formula; symmetry; theory; V/N [Å^3/atom]
LiBe₄H₅(BH₄)₄; I4, no. 79; r²SCAN; 10.5
NaCoO₂; Pna2₁, no. 33; HSE06; 13.4